Calculated properties

According to r²SCAN+rVV10, monoclinic La2CrO6 in #15 has a DFT (r2SCAN+rVV10) work of adhesion to the gold (111) surface of 0.65 J/m2.